1. NaAuO2 (space group Cmcm), (1 0 0) surface, 3.6 Å slab: r²SCAN surface energy σ 0.2 J/m²
2. AgNbSe3 (space group Cmcm), (1 0 0) surface, 3.5 Å slab: GGA-PBEsol E_vac − E_CBM 5.0 eV
3. V8Rh (space group I4/mmm), neutral V vacancy (next to 2 Rh and 6 V), 27-atom cell: HSE06 density of states within about 0.4 eV of the Fermi energy 0.883 states/eV per atom
4. Ga4Al2PAs5 (space group Pm), Cu_i^× defect, relative to the pure elements, supercell of 24 atoms: mBEEF (remark: doubtful: it includes the strain energy of another functional's geometry) formation energy 2.2 eV
5. MnPt8 (space group I4/mmm), C_i^× defect, 27 atoms/cell: GGA-PBEsol density of states within about 0.4 eV of the Fermi energy 1.047 states/eV per atom, spin polarization near the Fermi level 17.86 %, M_tot per cell 12.77 μ_B, largest single-site spin moment (m_max) 3.620 μ_B
6. Ti2Pt, slab model of the (100) surface, around 8 Å in thickness: HISS computed energy band gap 0.0 eV
7. MgCd2Se2Te (space group P3m1), (11-20) surface, 6.6 Å slab: HSE06 mean NN distance 2.600 Å, geometric slab thickness excluding atomic radii 5.106 Å, shortest interatomic distance 2.503 Å
8. AgCuF6 (space group R-3), (11-20) surface, 13.1 Å slab: GGA-PBEsol magnetization M 0.0 μB per atom
9. Ti3Sn6S6P2Se10 (space group Cm), intermediate defect pair: HSE06+D3(BJ) (remark: doubtful: it includes the strain energy of another functional's geometry) pair binding energy (negative = bound) -0.396 eV
10. Fe5Ni3Ir3Ga (space group C2): PBEsol+DMFT highest long-lived on-site d-electron moment in the paramagnetic (PM) phase 1.960 μ_B, max. instantaneous d moment 2.443 μ_B
11. V4CrMn (space group P4/mmm), neutral V vacancy (next to 1 Cr, 4 Mn and 9 V), 24-atom cell, from the pure elements: mBEEF (remark: doubtful: it includes the strain energy of another functional's geometry) formation energy 4.0 eV
12. Sn2Se3Te (space group Pmn21), sheet, 2 layers: r2SCAN+D3(BJ) (remark: doubtful) valence band maximum below the vacuum level 5.4 eV
13. TaVMo (space group P4/nmm), (1 0 0) surface, 6.2 Å slab: HSE06 computed energy band gap 0.0 eV
14. V7Rh (space group Im-3m), Ir_Rh defect, site fraction 1/4: r²SCAN unit cell dimension a 5.954 Å, average distance from the impurity site to the 8 nearest atoms 2.577 Å, atomic volume change ΔΩ/Ω_0 0.091 %
15. Ir5Sn7 (space group I4mm), Bi_Sn defect (site 1 of 3), site fraction 1/21: GGA-PBEsol density of states within about 0.4 eV of the Fermi energy 0.365 states/eV per atom
16. Ti3Pd3Ge2Si (space group P-62m), (10-10) surface, 22.6 Å slab: LDA (remark: doubtful: it includes the strain energy of another functional's geometry) surface energy σ 2.3 J/m²
17. BaSrSe2O8 (space group R-3), N_O defect (3-fold site), site fraction 1/32: LDA (remark: doubtful) computed widest gap in the density of states around E_F 2.514 eV
18. CoPtCu2 (space group I4/mmm): AM05 (remark: doubtful: it includes the strain energy of another functional's geometry) ΔE_f 0.1 eV/atom
19. chalcopyrite AgGaSe2 (space group I-42d), Cu substituting for Ag, 1 in 10: r²SCAN unit cell dimension a 5.962 Å, unit-cell parameter c 11.04 Å, average distance from the impurity site to the 4 nearest atoms 2.450 Å, atomic volume change ΔΩ/Ω_0 -1.327 %
20. Ca2MnI6 (space group R-3): rVV10 (remark: doubtful) average electron effective mass 3.77 mₑ
21. TaPt2SSe5 (space group Cm): HISS density of states within about 0.4 eV of the Fermi energy 0.300 states/eV per atom
22. Ba3Ir4In4 (space group I-42m), V_Ba^× defect, relative to the pure elements, supercell of 33 atoms: GGA-PBEsol formation energy 2.3 eV
23. Ti4MoN4 (space group I4/m): PET-OMat-S (machine-learned potential) ΔE_f -1.5 eV/atom
24. AuGaS2 (space group Cc), (0 1 0) surface, 4.2 Å slab: r²SCAN surface energy σ 0.0 J/m²
25. Hf2TiS5Se (space group Cm), nanosheet, 1L nanosheet: r2SCAN+rVV10 computed lowest direct band-gap energy E_dir 0.770 eV
26. Na2Cu2CrTe4 (space group C2/m): GGA-PBEsol magnetization M 0.3 μB per atom
27. Hf2CuAgGe4 (space group P-4m2): GAM density of states within about 0.4 eV of the Fermi energy 0.349 states/eV per atom
28. Fe3Ni (space group R-3m), (0001) surface, 4.8 Å slab: r²SCAN surface energy σ 2.7 J/m²
29. Mg6SeS5 (space group Pm): PET-OMAD-S+D3(BJ) (machine-learned potential) ΔE_f -1.4 eV/atom
30. BaSrGe2 (space group Pmc2_1), (0 1 0) surface, 6.3 Å slab: r2SCAN+D3(BJ)-ATM E_vac − E_CBM 2.2 eV
31. In4GaAl2As7 (space group Cm), Sb_As defect (site 3 of 7), site fraction 1/21: r²SCAN substitution energy E_sub 0.6 eV
32. Ca3Cu7Ga2 (space group C2/m), Si_Ga defect, site fraction 1/6: GGA-PBEsol density of states within about 0.4 eV of the Fermi energy 0.468 states/eV per atom